{"compound": "γ-InSe (R3m) with Sn on 3.12% of the In sites (5.3×10²⁰ cm⁻³)", "system": "bulk layered crystal, periodic array of neutral dopants, site beside 3 Se and 1 In (in its layer's upper half, along z), at the undoped r2SCAN+rVV10 lattice, site symmetry m, no spin-orbit coupling", "method": "LAK on r2SCAN+rVV10 geometries", "remark": "not checked against measurements; another form is close in energy, and other methods may prefer it", "shift of the valence band edge on doping (aligned at the host's cores) [eV]": -0.020, "spectral weight kept by the valence band edge [%]": 98, "share of the valence band edge on Sn [%]": 0.6, "spin splitting of the valence band edge (minority minus majority) [eV]": 0.011}
{"compound": "low-density a-InGaZnO₄ model with ρ = 4.75 g·cm⁻³", "system": "O atom (neighbours Zn at 1.91 Å (which has 3 O), In at 2.10 Å (5 O), In at 2.10 Å (4 O); 2.87 Å from the defect) at an O vacancy (charge 0; the missing O was bonded to 2 In, 1 Ga and 1 Zn; nearest metals Zn at 1.8 Å, Ga at 1.9 Å, In at 2.6 Å, In at 2.6 Å and Ga at 3.3 Å)", "method": "r2SCAN with a full core hole", "remark": "such values missed their lab check; a learned potential made the glass", "shift of the onset of the O K-edge absorption (relative to the same atom without the defect) [eV]": -0.11, "shift of the centroid of the O K-edge absorption (relative to the same atom without the defect) [eV]": 0.11}
{"compound": "wurtzite zinc(II) oxide", "space_group": "P6₃mc, #186", "system": "Te_O defect, charge +1, spin 1/2, about C1 symmetry, nucleus: Te with 4 Zn at 2.51 to 2.64 Å, part of the defect and with the most spin", "method": "PBEsol on HSE06 geometries", "remark": "the isotropic part lacks core polarization; in a test radical the isotropic part was over 25% off the all-electron value", "isotropic ¹²⁵Te hyperfine coupling a [MHz]": 168, "axial ¹²⁵Te hyperfine coupling b (A∥ = a + 2b) [MHz]": -589}
{"compound": "isolated Zn atom on a single WS₂ layer", "method": "r2SCAN+rVV10", "remark": "this method missed its lab check on metal adatoms", "adsorption energy from the free atom (negative if bound) [eV]": -0.169}
{"compound": "amorphous In-Ga-Zn oxide (In:Ga:Zn = 2:1:2)", "system": "Ga atom (bonded to 4 O; 3.52 Å from the defect) at interstitial H (charge -1; as H on metal; nearest metals Ga at 1.7 Å, In at 1.8 Å, Zn at 3.0 Å, In at 3.0 Å and Zn at 3.1 Å)", "method": "DFT-r2SCAN", "remark": "not checked against measurements; a learned potential made the glass; usually not the lowest form at this charge; includes a lasting rearrangement of the glass; without the cell's charged background, about 0.2 eV higher per unit of positive charge; with the core hole its sign may differ", "initial-state Ga 1s binding-energy shift (relative to its element's mean in the defect-free film) [eV]": 0.27, "initial-state Ga 1s binding-energy shift (relative to the same atom without the defect) [eV]": -0.05}
{"compound": "cubic gallium(III) phosphide", "system": "V_Ga–Hᵢ, charge -1, spin 1/2, about Cs symmetry, nucleus: Ga with 4 P at 2.35 to 2.38 Å, 2.35 Å from the atom with the most spin", "method": "r2SCAN on HSE06 geometries", "net spin on the atom (in its Voronoi cell) [electrons]": 0.002}
{"compound": "gaseous Ru(Me-amd)(CO)", "system": "name: carbonyl(N,N'-dimethylacetamidinato)ruthenium", "method": "G0W0@ωB97X-D3(BJ)//ωB97X-D3(BJ)", "remark": "not checked against measurements", "binding energy of occupied level 25 (counted from the highest, with levels of like energy grouped) [eV]": 22.9, "binding energy of occupied level 26 (counted from the highest, with levels of like energy grouped) [eV]": 23.8, "binding energy of occupied level 27 (counted from the highest, with levels of like energy grouped) [eV]": 26.4, "binding energy of occupied level 28 (counted from the highest, with levels of like energy grouped) [eV]": 29.0, "binding energy of occupied level 29 (counted from the highest, with levels of like energy grouped) [eV]": 33.1}
{"compound": "wet-etch step in which HF in water breaks the Ga-O bond of the Ga₂O₃ cluster model GaF₂(H₂O)-OGa(OH)₂(H₂O)", "system": "plus 3 explicit H2O, etchant conc. 1 M, route beginning with attachment of the incoming group to the metal", "method": "PBE0-D3(BJ)/SMD//B3LYP-D4", "remark": "this method missed its lab check; the change with temperature is unreliable; the metal has fewer neighbors than in many solids, so may react far more easily than its film; the metal may hold too few waters; ωB97M-V's barriers on metals are below measured ones; forms with a further bridge, which can be much lower, were left out", "log10 of the Eyring rate per bond in s⁻¹ (80 °C, 1 mol/L of etchant)": 8.6}
{"compound": "In-Zn-O in the amorphous phase (In:Zn at. ratio 5:1)", "system": "In atom (bonded to 5 O at 2.00 to 2.47 Å), melt-quench model no. 5, without defects", "method": "LAK on r2SCAN geometries", "remark": "such values missed their lab check, which had only other elements; a learned potential made the glass", "quadrupole coupling C_Q of ¹¹⁵In [MHz]": 253}
{"compound": "zincblende Si₀.₅Ge₀.₅", "space_group": "F4̄3m, #216", "system": "Hg_Si defect, an ordered alloy, charge -1, spin 1/2, about Cs symmetry, nucleus: Ge with 4 Si at 2.39 to 2.40 Å, 3.82 Å from the atom with the most spin", "method": "DD-PBE0 on HSE06 geometries", "remark": "sensitive to the k-mesh", "net spin on the atom (in its Voronoi cell) [electrons]": 0.027}
{"compound": "gaseous Se(OH)(OMe)", "system": "name: hydroxo(methoxo)selenium", "method": "binary-encounter-Bethe (BEB) theory on G0W0 levels//ωB97X-D3(BJ)", "remark": "not checked against measurements", "total electron-impact ionization cross section at 70 eV [Å²]": 10.8, "total electron-impact ionization cross section at 100 eV [Å²]": 10.6, "total electron-impact ionization cross section at 200 eV [Å²]": 8.60, "total electron-impact ionization cross section at 500 eV [Å²]": 5.12, "total electron-impact ionization cross section at 1000 eV [Å²]": 3.12}
{"compound": "antiparallel bilayer of GaSe-type InS on SnSe2 in AbC CbbC stacking", "system": "atomic planes listed from the bottom, A/B/C for anions, layers strained to share one in-plane unit cell", "method": "DFT (LDA)", "remark": "not checked against measurements", "energy relative to AbC AccA stacking [meV per unit cell]": 73.89, "interlayer spacing between the facing atomic planes [Å]": 3.627, "electrostatic potential step (vacuum above minus below) [mV]": 25.6}